Computed values

monoanion [MoCl2(OH)3(H2O)]⁻ in water solution, distorted octahedral, triplet by B3LYP-D4/C-PCM with no outer waters -> O-H bond length of the most positive H 0.971 Å, zero-point energy 174.1 kJ/mol, coordination number of Mo 6
aqueous [Ce(SO4)(H2O)7]⁺, dodecahedral, doublet, ligand bound by 1 sulfuryl O; ligand, in any protonation state: sulfate by B3LYP-D4/C-PCM with no outer waters -> O-H bond length of the most positive H 0.970 Å, zero-point energy 482.9 kJ/mol, coordination number of Ce 8
[Mn(C2H4O7P2)(H2O)4]²⁻(aq), octahedral, sextet, ligand bound by 2 phosphoryl O, protonated at alcohol O; ligand, in any protonation state: 1-hydroxyethane-1,1-diphosphonate by B3LYP-D4/C-PCM with no outer waters -> O-H bond length of the most positive H 0.971 Å, zero-point energy 475.8 kJ/mol, coordination number of Mn 6
aqueous [In(C2H7NO)(H2O)4]³⁺ ion, octahedral, singlet, ligand bound by 1 alcohol OH and 1 amine N, protonated at coordinated alcohol O; ligand, in any protonation state: ethanolamine by B3LYP-D4/C-PCM with no outer waters -> O-H bond length of the most positive H 0.974 Å, zero-point energy 527.1 kJ/mol, coordination number of In 6
[Ta(C6H4O2)2(OH)(H2O)2] species in an aqueous medium, pentagonal bipyramidal, singlet, ligand bound by 4 phenolic O; ligand, in any protonation state: catecholate by B3LYP-D4/C-PCM with no outer waters -> O-H bond length of the most positive H 0.972 Å, zero-point energy 623.1 kJ/mol, coordination number of Ta 7
[Sn(H3SiO4)(OH)5]²⁻(aq), octahedral, singlet, ligand bound by 1 O, protonated at O ×3; ligand, in any protonation state: silicate by B3LYP-D4/C-PCM with no outer waters -> O-H bond length of the most positive H 0.968 Å, zero-point energy 294.3 kJ/mol, coordination number of Sn 6
aqueous [Zn(C2H6O7P2)(H2O)4], octahedral, singlet, ligand bound by 2 phosphoryl O, protonated at alcohol O and phosphoryl O ×2; ligand, in any protonation state: 1-hydroxyethane-1,1-diphosphonate by B3LYP-D4/C-PCM with no outer waters -> O-H bond length of the most positive H 0.972 Å, zero-point energy 542.2 kJ/mol, coordination number of Zn 6
[Sb(C5H7O2)(OH)2] species in an aqueous medium, seesaw, singlet, ligand bound by 2 carbonyl O; ligand, in any protonation state: acetylacetonate by B3LYP-D4/C-PCM with no outer waters -> O-H bond length of the most positive H 0.972 Å, zero-point energy 358.6 kJ/mol, coordination number of Sb 4